{"formula": "reduced-density amorphous InGaZnO4 (ρ = 4.75 g cm⁻³)", "case": "Ga atom (bonded to 4 O at 1.81 to 1.89 Å) (the highest in coupling of 4 such), no defects, quench #8", "xc": "HSE06 on r2SCAN geometries", "remark": "such values missed their lab check; a learned potential made the glass", "⁷¹Ga C_Q [MHz]": 20.5}
{"formula": "amorphous ternary oxide containing indium and gallium in a mole ratio of 1 to 1", "case": "Ga atom (bonded to 5 O; 3.83 Å from the defect) at an O vacancy (charge +2; the missing O was bonded to 3 In and 1 Ga; nearest metals In at 2.2 Å, Ga at 2.3 Å, In at 2.5 Å, In at 2.6 Å and Ga at 3.8 Å)", "xc": "LAK on r2SCAN geometries", "remark": "such values missed their lab check; a learned potential made the glass", "⁷¹Ga C_Q [MHz]": 19.8}
{"formula": "amorphous In-Ga-Zn oxide (In:Ga:Zn = 2:1:3)", "case": "Ga atom (bonded to 4 O at 1.85 to 1.86 Å), defect-free, quenched sample 1", "xc": "r2SCAN", "remark": "such values missed their lab check; a learned potential made the glass", "⁷¹Ga C_Q [MHz]": -5.2, "quadrupolar asymmetry parameter ηQ": 0.77}
{"formula": "amorphous ternary oxide containing gallium and zinc in a mole ratio of 5 to 1", "case": "Ga atom (with a share of the trapped electrons; neighbours O at 1.84, 1.95 and 1.95 Å; nearest metal Ga at 2.41 Å; 2.42 Å from the defect) at interstitial H (charge -1; as a hydroxyl; nearest metals Ga at 2.3 Å, Ga at 2.4 Å, Ga at 2.4 Å, Ga at 2.9 Å and Ga at 3.0 Å)", "xc": "LAK on r2SCAN geometries", "remark": "such values missed their lab check; a learned potential made the glass; metals trap two of the electrons, and in HSE06 such forms are almost never as stable as charge +1", "⁷¹Ga C_Q [MHz]": -25.5, "quadrupolar asymmetry parameter ηQ": 0.81}
{"formula": "amorphous In-Ga-Zn oxide (In:Ga:Zn = 1:4:1)", "case": "Ga atom (bonded to 5 O; 2.70 Å from the defect) at an O vacancy holding two H (charge +2; as one H on metal and a hydroxyl; the missing O was bonded to 1 In and 2 Ga; nearest metals Ga at 1.6 Å, Ga at 2.0 Å, In at 2.6 Å, Ga at 3.2 Å and Ga at 3.3 Å)", "xc": "r2SCAN", "remark": "such values missed their lab check; a learned potential made the glass", "⁷¹Ga C_Q [MHz]": -24.3, "quadrupolar asymmetry parameter ηQ": 0.17}
{"formula": "a-InGaZnO (In:Ga:Zn = 1:3:2)", "case": "Ga atom (bonded to 4 O; 3.62 Å from the defect) at an O vacancy (charge +2; the missing O was bonded to 1 Ga and 2 Zn; nearest metals Zn at 2.4 Å, Zn at 2.6 Å, Ga at 2.8 Å, Ga at 3.4 Å and Ga at 3.4 Å)", "xc": "HSE06 on r2SCAN geometries", "remark": "such values missed their lab check; a learned potential made the glass", "⁷¹Ga C_Q [MHz]": -16.0}
{"formula": "a-InGaZnO (In:Ga:Zn = 2:3:1)", "case": "Ga atom (bonded to 4 O at 1.79 to 1.88 Å) (the lower in coupling of 2 such), no defects, quench #2", "xc": "HSE06 on r2SCAN geometries", "remark": "such values missed their lab check; a learned potential made the glass", "⁷¹Ga C_Q [MHz]": -24.3}
{"formula": "a-InGaZnO (In:Ga:Zn = 2:1:2)", "case": "Ga atom (bonded to 4 O at 1.82 to 1.90 Å), no defects, quench #1", "xc": "r2SCAN with semicore states", "remark": "such values missed their lab check; a learned potential made the glass", "⁷¹Ga C_Q [MHz]": 19.2}
{"formula": "amorphous ternary oxide containing gallium and zinc in a mole ratio of 1 to 1", "case": "Ga atom (bonded to 4 O; 3.54 Å from the defect) at interstitial H (charge +1; as a hydroxyl; nearest metals Ga at 2.4 Å, Ga at 2.5 Å, Ga at 2.5 Å, Zn at 2.6 Å and Zn at 2.7 Å)", "xc": "HSE06 on r2SCAN geometries", "remark": "such values missed their lab check; a learned potential made the glass", "⁷¹Ga C_Q [MHz]": -11.7}
{"formula": "amorphous ternary oxide containing gallium and zinc in a mole ratio of 2 to 1", "case": "Ga atom (bonded to 5 O; 3.57 Å from the defect) at interstitial H (charge -1; as a hydroxyl; nearest metals Ga at 2.5 Å, Ga at 2.5 Å, Zn at 2.9 Å, Ga at 3.0 Å and Ga at 3.2 Å)", "xc": "r2SCAN", "remark": "such values missed their lab check; a learned potential made the glass; metals trap two of the electrons, and in HSE06 such forms are almost never as stable as charge +1; includes a lasting rearrangement of the glass", "⁷¹Ga C_Q [MHz]": 15.8, "quadrupolar asymmetry parameter ηQ": 0.53}
{"formula": "amorphous Ga2O3", "case": "Ga atom (bonded to 5 O; to 4 O without the defect; 2.51 Å from the defect) at interstitial H (charge -1; as a hydroxyl; nearest metals Ga at 2.5 Å, Ga at 2.5 Å, Ga at 2.6 Å, Ga at 2.7 Å and Ga at 2.7 Å)", "xc": "HSE06 on r2SCAN geometries", "remark": "such values missed their lab check; a learned potential made the glass; metals trap two of the electrons, and in HSE06 such forms are almost never as stable as charge +1; includes a lasting rearrangement of the glass", "⁷¹Ga C_Q [MHz]": -15.6}
{"formula": "amorphous ternary oxide containing indium and gallium in a mole ratio of 1 to 5", "case": "Ga atom (bonded to 5 O at 1.91 to 2.02 Å), no defects, quench #2", "xc": "r2SCAN", "remark": "such values missed their lab check; a learned potential made the glass", "⁷¹Ga C_Q [MHz]": 14.9, "quadrupolar asymmetry parameter ηQ": 0.35}
{"formula": "a-InGaZnO (In:Ga:Zn = 3:1:2)", "case": "Ga atom (bonded to 4 O; 3.09 Å from the defect) at interstitial H (charge -1; as a hydroxyl; nearest metals In at 2.6 Å, In at 2.6 Å, Ga at 2.7 Å, Zn at 2.8 Å and In at 3.1 Å)", "xc": "r2SCAN", "remark": "such values missed their lab check; a learned potential made the glass; it may ionize in a larger cell; metals trap two of the electrons, and in HSE06 such forms are almost never as stable as charge +1", "⁷¹Ga C_Q [MHz]": -17.2, "quadrupolar asymmetry parameter ηQ": 0.52}
{"formula": "amorphous ternary oxide containing indium and gallium in a mole ratio of 1 to 2", "case": "Ga atom (bonded to 4 O; 3.05 Å from the defect) at interstitial H (charge -1; as a hydroxyl; nearest metals Ga at 2.3 Å, Ga at 2.6 Å, Ga at 2.7 Å, In at 2.8 Å and Ga at 3.1 Å)", "xc": "HSE06 on r2SCAN geometries", "remark": "such values missed their lab check; a learned potential made the glass; metals trap two of the electrons, and in HSE06 such forms are almost never as stable as charge +1; includes a lasting rearrangement of the glass", "⁷¹Ga C_Q [MHz]": -18.1}
{"formula": "a-InGaZnO (In:Ga:Zn = 4:2:3)", "case": "Ga atom (bonded to 4 O; 3.75 Å from the defect) at an O vacancy holding one H (charge +1; as H on metal; the missing O was bonded to 2 In and 1 Ga; nearest metals Ga at 1.7 Å, In at 2.2 Å, In at 2.3 Å, Zn at 2.7 Å and Zn at 3.5 Å)", "xc": "r2SCAN", "remark": "such values missed their lab check; a learned potential made the glass", "⁷¹Ga C_Q [MHz]": 16.0, "quadrupolar asymmetry parameter ηQ": 0.15}
{"formula": "a-InGaZnO (In:Ga:Zn = 1:1:2)", "case": "Ga atom (bonded to 4 O; 2.84 Å from the defect) at interstitial H (charge +1; as a hydroxyl; nearest metals Zn at 2.3 Å, In at 2.6 Å, In at 2.8 Å, Ga at 2.8 Å and Zn at 3.3 Å)", "xc": "r2SCAN", "remark": "such values missed their lab check; a learned potential made the glass", "⁷¹Ga C_Q [MHz]": 13.0, "quadrupolar asymmetry parameter ηQ": 0.39}